Simulation summary

When intermetallic MgPt₄In₄ [R3̄m] is calculated with r2SCAN, from the optical spectrum, the conduction-electron plasma energy is 5.70 eV. When ThAg2 [P6/mmm] is calculated with GGA-PBEsol, the mass per unit volume is 11.27 g/cm³ and the density of states at the Fermi level is 0.49 per eV per atom. When MgBeS₄ (magnesium beryllium sulfide) [P2₁] is calculated with r²SCAN, the mass per unit volume is 2.61 g/cm³ and the cohesive energy is 3.67 eV per atom. When Tl₂Pb₂Ge₂O₇ [P3̄m1] is calculated with r²SCAN, the ε_∞ (r2SCAN) is 4.39. We ran r²SCAN on KTi₃Bi₃Te (potassium titanium bismuth telluride) [Fmm2] and found that its current spin polarization (I_maj − I_min)/(I_maj + I_min) is 0.0 %, its ħω_p (minimum over directions) is 0.44 eV, its plasma frequency maximized over polarization directions is 2.47 eV, its resistivity scaling figure of merit ρ_0 × λ is 40.2 10⁻¹⁶ Ω m², its ρ_0λ along the optimal transport axis is 27.2 10⁻¹⁶ Ω m² and its (ρλ)_max (worst axis) is 805.7 10⁻¹⁶ Ω m². When Sc6Sn5 [Ibam] is calculated with r²SCAN, the volume is 23 A^3/atom. We ran r2SCAN+rVV10 on CsRb₂BiO₄ (cesium rubidium bismuth oxide) [Pmn2₁] and found that its mass per unit volume is 5.11 g/cm³, its energy relative to competing phases is 38 meV/atom and its cohesive energy is 3.47 eV per atom. We ran r2SCAN+rVV10 on NdRu₂Ir₂B₄ (neodymium ruthenium iridium boride) [P4̄] and found that its maximum plasma frequency is 4.12 eV and its plasma frequency anisotropy ω_p,max/ω_p,mid is 3.2. We ran r²SCAN on CaGeO₃ (calcium metagermanate) [R3̄c] and found that its electron band mass is 0.46 mₑ. When intermetallic ZrGa₂ [Cmmm] (compare: structure) is calculated with PBEsol against the same structure, the PBEsol energy relative to the lower-energy structure in its trial report is 7 meV/atom. When antiperovskite Sc₃InC is calculated with r²SCAN, the mass per unit volume is 4.64 g/cm³, the energy relative to competing phases is -177 meV/atom, the cohesive energy is 5.23 eV per atom and the density of states at the Fermi level is 0.07 per eV per atom. We ran GGA-PBEsol on NaBi [P4/mmm] and found that its electrical resistivity due to phonon scattering at 300 K along the least resistive direction is 18.59 μΩ·cm, its resistivity anisotropy ρ_max/ρ_min is 2.75, its phonon-limited electrical resistivity at 77 K from the Ziman formula is 5.77 μΩ·cm, its phonon-limited TCR at 300 K is 0.34 % per K, its τ_Drude(300 K) is 3.9 fs and its PBEsol plasma energy is 7.28 eV. When ZrBr₂Cl₂ [P2/c] is calculated with HSE06+D3, the calculated VBM–CBM gap is 4.1 eV. We ran G0W0 from r2SCAN on CaTiO₃ (calcium titanate) [R3c] (start: r²SCAN) and found that its minimum direct G0W0 band gap (r2SCAN starting point) is 4.82 eV and its energy of the minimum direct gap above E_g in r²SCAN-based G₀W₀ is 0.09 eV. In experiments on CaTiO3 (orthorhombic perovskite, Pnma), the smallest direct gap is 3.5 eV (Gamma-Gamma, approximate). When intermetallic TiMo₂Al [Fm3̄m] is calculated with r2SCAN, from the Fermi surface, the direction-averaged plasma frequency is 5.27 eV. We ran r2SCAN+D4 on ZrV₂O₆F₂ [C2/m] and found that its formation enthalpy is -3.0 eV per atom. When CuZnSb (copper zinc antimonide) [F4̄3m] is calculated with r²SCAN, the mass per unit volume is 6.93 g/cm³, the energy relative to competing phases is 219 meV/atom, the cohesive energy is 2.51 eV per atom and the density of states at the Fermi level is 0.16 per eV per atom. We ran optB86b-vdW on HgInTeCl₃ [P2₁/m] and found that its magnetic moment per atom is 0.0 μB per atom. When AgAlI₄ (silver aluminum iodide) [I4̄] is calculated with r2SCAN+rVV10, the magnetic moment per atom is 0.0 μB per atom. We ran HSE on RbHg(CO3)F [P-6] and found that its calculated smallest direct gap is 4.52 eV. We ran r²SCAN on KIO3 [P21/m] and found that its mass per unit volume is 3.66 g/cm³ and its cohesive energy is 3.09 eV per atom. In experiments on KIO3 (P21/m), the density is 3.89 g/cm³ (monoclinic). When CsLu(CO₃)₂ [P4̄m2] is calculated with HSE, the static dielectric constant ε_0 is 7. We ran GGA-PBEsol on intermetallic MgAuAl₂ [Cmcm] and found that its calculated VBM–CBM gap is 0.0 eV. When BaAuInSb (barium gold indium antimonide) [Cmcm] is calculated with isotropic Eliashberg theory in PBEsol, the superconducting transition temperature from isotropic Eliashberg theory is 2.1 K.